Calculated properties

| formula | case | functional | remark | activation barrier (from the adsorbed state) [eV] | transition-state energy (relative to the separated reactants) [eV] | reverse barrier (from the adsorbed products) [eV] |
|---|---|---|---|---|---|---|
| α-cristobalite SiO₂(101) with a single-silanol surface concentration of 4.9 × 10¹⁴ cm⁻² | reaction Al-O-H* + GaMe3 → Al-O-GaMe2* + CH4 (next cycle's ligand exchange; following O-H* + AlMe3 → O-AlMe2* + CH4 and then O-AlMe2* + H2O → O-AlMe(OH)* + CH4 and then O-AlMe(OH)* + H2O → O-Al(OH)2* + CH4; the grafted Al is bonded to one O and one OH of the surface), cell area 1.63 nm² | rev-vdW-DF2//r²SCAN+rVV10 | r2SCAN+rVV10 missed its lab check on barriers; the reference surface relaxed to a lower form; the starting fragment isn't quite the equation's | 0.43 | -0.48 | 1.58 |